Calculated properties

(111) surface of silicon with one H atop every top-layer Si atom, etch step (*Si)3SiBr + Br(g) → (*Si)2SiBr2 + *Si• (Br• breaking the Si-Si back bond), 1.15 nm² cell by r2SCAN+rVV10 (remark: without the halogen atom's spin-orbit coupling) -> zero-point energy contribution to the adsorption energy prior to reaction 0 eV